Calculated properties

Formula & Symmetry & Functional & Remark & Energy relative to the composition-weighted average of ZrPt$_4$Au$_4$ and ZrPt$_4$Hg$_4$ in their I4/mmm forms [meV/atom] \\
\hline
ZrPt4HgAu3 & Fmm2 & MACE-MPA-0 (machine-learned potential) & doubtful: the cell and its end members may not have kept one structure & -9.674 \\